Relaxed structures from a DFT study of La at the Σ5 (310)[001] symmetric tilt grain boundary in fcc Cu

They can include metastable forms and reference structures, such as a clean host or a free molecule. Learned potentials proposed many of the starting structures, and made any amorphous part.

A slab (Cu159La), relaxed in r2SCAN with the first 24 atoms held:
160
Lattice="7.1513 5.6536 0 -7.1513 5.6536 0 0 0 35.08" pbc="T T F"
Cu -0.896 1.426 16.55
Cu -4.472 7.081 16.55
Cu -0.896 7.08 16.55
Cu 2.679 7.08 16.55
Cu -2.684 3.153 16.962
Cu 0.891 3.153 16.962
Cu -2.684 8.807 16.962
Cu 0.891 8.807 16.962
Cu 0.891 0.918 18.105
Cu -4.472 4.739 18.09
Cu -0.896 4.739 18.09
Cu 2.679 4.74 18.09
Cu -2.684 6.572 18.105
Cu 0.891 6.572 18.105
Cu 4.467 6.572 18.105
Cu -0.896 10.393 18.09
Cu -2.684 3.146 19.253
Cu 0.891 3.147 19.253
Cu -2.684 8.8 19.253
Cu 0.891 8.8 19.253
Cu -0.896 1.416 19.671
Cu -4.472 7.071 19.671
Cu -0.896 7.07 19.671
Cu 2.679 7.07 19.671
Cu -4.465 4.873 6.498
Cu -0.889 4.873 6.497
Cu 2.687 4.873 6.498
Cu -0.889 10.527 6.497
Cu 0.899 0.873 7.001
Cu -2.677 6.526 7.001
Cu 0.899 6.526 7.002
Cu 4.475 6.526 7.001
Cu -0.889 2.56 7.478
Cu 2.687 2.559 7.478
Cu -0.889 8.213 7.478
Cu 2.687 8.213 7.477
Cu -2.677 4.226 8.012
Cu 0.899 4.226 8.012
Cu 4.475 4.226 8.012
Cu 0.899 9.879 8.012
Cu -4.466 5.981 8.637
Cu -0.89 5.981 8.636
Cu 2.686 5.981 8.636
Cu 6.262 5.981 8.637
Cu 0.898 2.027 9.194
Cu -2.678 7.681 9.194
Cu 0.897 7.681 9.194
Cu 4.473 7.681 9.194
Cu -4.467 3.709 9.75
Cu -0.891 3.709 9.751
Cu 2.685 3.709 9.75
Cu -0.891 9.363 9.751
Cu -6.255 5.392 10.313
Cu -2.679 5.392 10.312
Cu 0.896 5.392 10.312
Cu 4.472 5.392 10.312
Cu -0.891 1.436 10.885
Cu -4.467 7.09 10.885
Cu -0.891 7.089 10.884
Cu 2.685 7.09 10.885
Cu -2.68 3.132 11.454
Cu 0.896 3.132 11.454
Cu -2.68 8.786 11.454
Cu 0.896 8.785 11.454
Cu -4.467 4.827 12.017
Cu -0.892 4.827 12.018
Cu 2.684 4.826 12.017
Cu -0.892 10.48 12.018
Cu 0.895 0.862 12.579
Cu -2.68 6.516 12.578
Cu 0.895 6.516 12.578
Cu 4.471 6.516 12.578
Cu -0.893 2.563 13.145
Cu 2.683 2.563 13.145
Cu -0.893 8.216 13.145
Cu 2.682 8.216 13.145
Cu -2.683 4.261 13.719
Cu 0.893 4.262 13.719
Cu 4.469 4.261 13.719
Cu 0.893 9.915 13.719
Cu -4.471 5.955 14.284
Cu -0.896 5.954 14.285
Cu 2.68 5.955 14.284
Cu 6.256 5.955 14.284
Cu 0.892 1.978 14.824
Cu -2.683 7.631 14.825
Cu 0.892 7.631 14.824
Cu 4.467 7.631 14.824
Cu -4.472 3.718 15.404
Cu -0.896 3.717 15.404
Cu 2.68 3.718 15.404
Cu -0.896 9.372 15.403
Cu -6.259 5.38 16.006
Cu -2.684 5.379 16.006
Cu 0.892 5.379 16.006
Cu 4.468 5.38 16.006
Cu -6.251 5.375 20.199
Cu -2.677 5.371 20.206
Cu 0.883 5.372 20.206
Cu 4.457 5.375 20.198
Cu -4.464 3.713 20.804
Cu -0.897 3.701 20.812
Cu 2.672 3.713 20.804
Cu -0.896 9.377 20.791
Cu 0.896 1.969 21.394
Cu -2.683 7.628 21.392
Cu 0.892 7.629 21.393
Cu 4.465 7.622 21.394
Cu -4.452 5.948 21.934
Cu -0.894 5.94 21.937
Cu 2.664 5.947 21.933
Cu 6.257 5.957 21.917
Cu -2.669 4.243 22.505
Cu 0.881 4.243 22.505
Cu 4.46 4.269 22.472
Cu 0.903 9.923 22.472
Cu -0.893 8.224 23.047
Cu -0.894 2.541 23.093
Cu 2.682 2.563 23.073
Cu 2.682 8.216 23.073
Cu 0.915 0.865 23.636
Cu -2.658 6.514 23.647
Cu 0.871 6.512 23.646
Cu 4.45 6.517 23.637
Cu -0.894 10.504 24.143
Cu -4.43 4.829 24.19
Cu -0.895 4.805 24.222
Cu 2.644 4.83 24.19
Cu -2.678 8.809 24.721
Cu 0.893 8.808 24.72
Cu -2.671 3.098 24.805
Cu 0.883 3.098 24.805
Cu -4.418 7.094 25.341
Cu -0.892 7.121 25.348
Cu 2.632 7.094 25.342
Cu -0.891 1.398 25.372
Cu -6.212 5.414 25.859
Cu -2.587 5.415 25.95
Cu 4.427 5.414 25.858
Cu 0.802 5.413 25.95
Cu -4.461 3.708 26.399
Cu 2.679 3.707 26.4
Cu -0.892 9.456 26.356
Cu -0.891 3.663 26.488
Cu -2.587 7.768 27.038
Cu 0.809 7.77 27.035
Cu 0.948 1.833 27.133
Cu 4.423 7.489 27.132
Cu -4.266 5.974 27.607
Cu 2.485 5.975 27.605
Cu 6.26 5.894 27.655
Cu -2.813 4.041 28.091
Cu 1.035 4.038 28.093
Cu 4.3 4.439 28.096
Cu 1.069 10.094 28.097
Cu 2.838 2.532 28.616
Cu -0.89 2.581 28.609
Cu 2.533 8.187 28.614
Cu -0.892 8.879 28.642
La -0.885 6.008 28.706
